At the PET-MAD-S 1.6 (machine-learned potential) level, Nb2MoAu2 (I4/mmm) shows a compression modulus of 166 GPa. At the PET-OMat-S (machine-learned potential) level, orthorhombic NiRu₅W₂ (No. 38) shows a compression modulus of 282 GPa. At the MACE-MPA-0 (machine-learned potential) level, CsYbBr3 (Pm-3m) shows a compression modulus of 23 GPa. At the DFT-PBEsol level, monoclinic CuZn₂Y₂ (No. 12) shows a compression modulus of 75 GPa. At the MACE-MPA-0 (machine-learned potential) level, Zr2Fe2GeSb (I-42d) shows a compression modulus of 132 GPa. According to MACE-MPA-0 (machine-learned potential), hexagonal CuPtBa₂Sb₂ (No. 187) has a compression modulus of 49 GPa. At the PET-OMat-S (machine-learned potential) level, cubic perovskite TaKO₃ shows a compression modulus of 184 GPa. Experiment gives TaKO3 (Pm-3m) a bulk modulus of 235 GPa (cubic perovskite, adiabatic). At the DFT (r2SCAN) level, MoRu2Ni (P4/mmm) shows a compression modulus of 297 GPa. According to PET-OMAD-S+D3(BJ) (machine-learned potential), monoclinic Bi₄SeSTe₄ (No. 6) has a compression modulus of 43 GPa. According to DFT-PBEsol, cubic AlFeMnV (No. 216) has a compression modulus of 225 GPa. According to MACE-MPA-0 (machine-learned potential), orthorhombic ZnAgSc₂ (No. 51) has a compression modulus of 68 GPa. According to DFT-PBEsol, tetragonal AuMgBaSi₂ (No. 119) has a compression modulus of 71 GPa. At the AM05 level, zinc-blende SrO (F-43m) (remark: doubtful) shows a compression modulus of 63 GPa. Experimentally, SrO (Fm-3m) has a bulk modulus of 84.4 GPa (240 K, from single-crystal elastic constants). At the Stillinger-Weber (force field) level, 9R-ZnS shows a compression modulus of 80 GPa. In experiments on ZnS (phase not stated), the bulk modulus is 77.6 GPa. According to PET-OMAD-S (machine-learned potential), rhombohedral GaNb₂C (No. 160) has a compression modulus of 171 GPa. At the HISS level, tetragonal NiRb₂Cl₅ (No. 107) shows a compression modulus of 12 GPa. According to PET-OMat-S (machine-learned potential), Pt2NiAl4 (R-3m) has a compression modulus of 147 GPa. According to DFT (r2SCAN), tetragonal SnCu₄Mg₃ (No. 139) (using the Mg₃Cu₄Al cell parameters) has a compression modulus of 112 GPa. At the MACE-MPA-0 (machine-learned potential) level, monoclinic CuAg₂OsO₄ (No. 10) (remark: doubtful: it relaxed to a cell whose proportions differ from the given one's by over 8%) shows a compression modulus of 85 GPa. According to DFT-PBEsol, Li2SrGeSe4 (I-42m) has a compression modulus of 37 GPa. According to EAM (force field), FePd (Pmma) has a compression modulus of 168 GPa. According to PET-OMat-S (machine-learned potential), tetragonal CoIr₂Zr (No. 123) has a compression modulus of 235 GPa. At the DFT (r2SCAN) level, cubic W₂NbTa (No. 225) shows a compression modulus of 251 GPa. At the DFT-PBEsol level, orthorhombic Zn₃STe₂ (No. 21) shows a compression modulus of 64 GPa. According to PET-OMAD-S (machine-learned potential), Hf3Zr2WN6 (P3m1) has a compression modulus of 257 GPa. According to PET-OMat-S (machine-learned potential), hexagonal NpB₂ (No. 191) has a compression modulus of 199 GPa. According to MACE-MPA-0 (machine-learned potential), orthorhombic Zr₂TiN (No. 71) has a compression modulus of 131 GPa. At the PET-OMat-S (machine-learned potential) level, Ta4W5 (C2/m) shows a compression modulus of 243 GPa. According to DFT-PBEsol, trigonal InGa₂As₂Sb (No. 156) (remark: doubtful: differences from other cells or methods may come from unequal k-meshes, smearings or other settings) has a compression modulus of 58 GPa. At the DFT-PBEsol level, orthorhombic AlCo₂Ti₂ (No. 71) shows a compression modulus of 170 GPa. According to DFT-PBEsol, tetragonal MgBaPH (No. 129) (using the BaMgAsH cell parameters) has a compression modulus of 34 GPa. At the MACE-MPA-0 (machine-learned potential) level, In4GeTe3 (I4/mmm) shows a compression modulus of 39 GPa.